Calculated properties

| Compound | Symmetry | Case | Method | Remark | Result |
|---|---|---|---|---|---|
| reaction Ni(CH3CH(CH3)NC(CH3)NC(CH3)CH3)(iPr-amd)* → Ni(iPr-amd)* + CH3CH(CH3)NC(CH3)NC(CH3)CH3* on Al-terminated Ni2Al3(10-11) | - | iPr-amd: N,N'-diisopropylacetamidinate | harmonic transition-state theory on RPBE//rev-vdW-DF2 | the saddle has no imaginary mode on a rigid slab | lg(k_fwd/s⁻¹) at 200 °C 7.4; lg(k_fwd/s⁻¹) at 300 °C 8.3; lg(k_fwd/s⁻¹) at 400 °C 9.0; log10 of the reverse rate constant in s⁻¹ at 300 °C, per site at unit coverages -7.6 |
| beta-Ga2O3 | C2/m, No. 12 | (Si_Ga + Ti_Ga) complex, charge +1, spin 1/2, on the Ga site with 4 O at a mean 1.84 Å and the Ga site with 6 O at a mean 2.00 Å, about Cs symmetry, nucleus: Ga with 6 O at 1.93 to 2.08 Å, 3.07 Å from the atom with the most spin, mean of 2 alike | HSE06 | the isotropic part lacks core polarization | ⁶⁹Ga isotropic hyperfine coupling 123 MHz; ⁶⁹Ga anisotropic hyperfine parameter b (A∥ = a + 2b) 1.38 MHz |
| N-terminated ε-TaN(10-11) surface with one N atom of its top plane replaced by Hf | - | relaxed Hf position: off-site | r²SCAN+rVV10 on rescaled rev-vdW-DF2 geometries | the same calculation in rev-vdW-DF2 missed its lab check on pure metals | substitution energy of Hf for N, Hf from solid Hf, N returned to gaseous NH3 minus 3/2 H2 3.12 eV |
| hydroxylated α-Al2O3(0001), with 15.3 bridging OH per nm² | - | reaction O-H* + (O)2MoCl3* → (O)3MoCl2* + HCl (later ligand exchange; following O-H* + MoCl5 → O-MoCl4* + HCl and then O-H* + O-MoCl4* → (O)2MoCl3* + HCl; the grafted Mo is bonded to two O and one OH of the surface), 1.37 nm² cell | HSE06-D3(BJ)//r²SCAN+rVV10 | r2SCAN+rVV10 missed its lab check on barriers; a higher saddle may lie on the way | energy barrier 0.61 eV; reverse barrier from the adsorbed products 0.11 eV; Ea,overall incl. desorption (largest energy increase from any state to a later one) 1.03 eV |
| amorphous In-Ga oxide (In:Ga = 1:2) | - | Ga atom (bonded to 4 O; 3.79 Å from the defect) at interstitial H (charge -1; as H on metal; nearest metals In at 1.8 Å, Ga at 2.3 Å, Ga at 2.5 Å, In at 3.0 Å and In at 3.1 Å) | HSE06 on r²SCAN geometries | such values missed their lab check; a learned potential made the glass; usually not the lowest form at this charge | ⁷¹Ga C_Q -16.6 MHz |
| TiSi2 | Fddd, No. 70 | Be diffusing by the vacancy mechanism, occupying the Si lattice site, associated with a missing Si atom, lattice constants in the order c > b > a | RPBE on r²SCAN geometries | not checked against measurements | vacancy–solute binding energy, positive for attraction 0.01 eV |
| (101) α-cristobalite SiO2 bearing 4.9 NH2 groups per nm² | - | etch step (*O)3Si(NH2) + HF(g) + HF(g) → (*O)2SiF(NH2) + *OH + HF(g) (HF breaking the Si-O back bond, with a second HF as the proton's relay), 1.63 nm² surface cell | r²SCAN+rVV10 | the surface is metastable, as it has a lower form | vacuum-referenced highest occupied eigenvalue of the slab prior to the step -5.93 eV; E_LUMO (slab, before reaction, vs. vacuum) -0.50 eV; vacuum-referenced energy of the slab's highest occupied state after reaction and desorption of any volatile product -5.98 eV; vacuum-aligned lowest unoccupied level of the product slab, free of gaseous products -0.68 eV |
| pristine Al(111) slab | - | band of the umbrella of CH3 bonded to N (one mode per cell) at the reacting site before the step SiMe3* → SiMe2* + Me* (earlier: SiMe3(NMe2) dissociates at its bond to NMe2), cell area 1.1 nm² | r²SCAN+rVV10 | such values missed their lab check in r2SCAN+rVV10 | harmonic wavenumber 1411 cm-1; harmonic freq. (deuterated, H → D) 1026 cm-1 |
| HfSiO4 | I41/amd | Si on Hf's site next to a vacancy of Hf, in its lowest form at each charge | HSE06 | not checked against measurements | V_rel (q = -2, EF = VBM) 9.5 Å3; V_rel (q = -2, EF = CBM) 1.6 Å3; rate of change of the formation energy with equibiaxial tensile strain in (001), charge -2, Fermi level at the top of the valence band -54 meV/%; dE_f/dε for uniaxial stress ∥ [100] (ε > 0 in tension, q = -2, EF = E_VBM, min. over orientations) -72 meV/%; strain coefficient of the formation energy (tension positive) for uniaxial loading along [100] with free lateral relaxation, most positive over orientations, charge -2, Fermi level at EV 21 meV/% |
| clean InN(0001)-(2×2) with In adatoms | - | reaction NH2N(CH3)2(g) → NH2* + N(CH3)2* (dissociative adsorption; NH2 goes to the In rest atom and N(CH3)2 to the In adatom) at an adatom and the nearest rest atom (bare In and bare In), 1.30 nm² surface cell | rev-vdW-DF2//r²SCAN+rVV10 | r2SCAN+rVV10 missed its lab check on barriers; its electronic state is in doubt | apparent activation energy (TS relative to the separated reactants) -0.57 eV; activation energy for the back reaction 1.84 eV |
| thermal ALD of NiSi2 on Si-terminated NiSi2(111) from Ni(EtCp)2, then Si2Cl6, then H2 | - | doses: 10 Pa for 2 s then 100 Pa for 10 s then 100 Pa for 10 s, with 5 s purges | a mean-field microkinetic model on rev-vdW-DF2 (worse than guessing on published processes) | this model missed its lab check; growth from the precursor alone may be false; the model has no sink for the precursor's carbon, so any that stays limits growth; saturation is unsure, as dense layers rebuild the surface; no growth of NiSi2; that may be false, as this functional puts deposition too far uphill | net Ni atom uptake per ALD cycle at 100 °C 0.066 atoms/nm²; net Si atom uptake per ALD cycle at 100 °C 0.00 atoms/nm² |
| the reaction SiH2Cl2* → SiHCl2* + H* on Ni/Si-terminated NiSi(111) precovered with 6.9 Cl per nm² | - | 1.16 nm² cell | RPBE//rev-vdW-DF2 | not checked against measurements; the layer rearranges into a higher form than its reference, and a lower one may exist | reaction energy with each species adsorbed separately 0.97 eV |
| bilayer GaS (parallel, AbbA BccB → AbbA CaaC sliding) | - | 4 GPa pressure applied perpendicular to the layers, first letter is the lowest site, anion sites in capitals | r²SCAN+rVV10 | not checked against measurements | lattice const. (fixed to the 1L value) 3.576 Å; change in the electrostatic potential offset (upper vacuum plateau minus lower) 56.7 mV; switchable 2D polarization (half the absolute change in out-of-plane dipole moment per unit area) 0.251 pC/m; energy barrier to lateral sliding of the layers 41.89 meV per unit cell; interlayer sliding barrier per unit area 3.782 meV Å⁻²; C11 (2D, monolayer) 97.3 N/m |
| gas-phase protolysis Pt(CH3)2(NH2)Cp + NH3 → Pt(CH3)(NH2)2Cp + CH4 | - | - | CCSD(T)//ωB97X-D3(BJ) | the same calculation in ωB97M-V missed its lab check on transition metals' reaction enthalpies | ΔH_rxn at 298 K 30.5 kJ/mol |
| a shorted capacitor of wurtzite Ga0.67Sc0.33N (0001) between Zr-ended ZrN(111) electrodes | - | 8 cation planes thick, ordered alloy with zigzag chains of the rarer cation, rock-salt ZrN strained to fit the film, single domain, at the interface that the polarization points toward | r²SCAN+rVV10 | not checked against measurements; an interface reacted | distance between the film's outermost cation plane and the first electrode plane 2.96 Å; buckling Δz of the first electrode plane 0.03 Å; Bader charge per unit area of the electrode half nearer the interface 13.59 e/nm²; mean N Bader charge (outermost N sites of the film) -1.75 e; Δz_max of the film's N beyond its outermost cations 1.97 Å |
| tellurobismuthite (Bi2Te3) | - | Fe_i defect | HSE06 | - | nearest-neighbor Fe-Te distance (charge state +2) 2.85 Å; nearest-neighbor Fe-Te distance (charge state +1) 2.84 Å |